| Crystal | Space group | System | Functional | Remark | Spin polarisation in the vicinity of the Fermi level [%] | Largest on-site spin moment [μ_B] |
|---|---|---|---|---|---|---|
| FeIr7 | Fm-3m | at 20 GPa | PBEsol | not the ground state | 5.32 | 0.861 |